compound & symmetry & theory & electronic permittivity by r2SCAN \\
\hline
Sr4La5In5Ta2O24 & P1 & DFT-r2SCAN & 4.30 \\
TaCu7P4 & P-43m & DFT-r2SCAN & 22.16 \\
InGaS2 & Pmn21 & DFT-r2SCAN & 7.42 \\
BiBeSiBO6 & Pca21 & DFT-r2SCAN & 3.92 \\
Zr2O3(OH)2 & P21/c & DFT-r2SCAN & 4.24 \\
α-Bi2O3 & P21/c & DFT-r2SCAN & 5.92 \\
LiZr2N3 & R3m & DFT-r2SCAN & 7.44 \\
Ca2CuGa3P4 & R3m & DFT-r2SCAN & 10.71 \\